We ran MACE-MPA-0 (machine-learned potential) on RhCuAl (P3m1) (under 9 GPa pressure) and found that its minimum optical phonon frequency ω_min at the Γ point (imaginary modes negative) is 103.3 1/cm.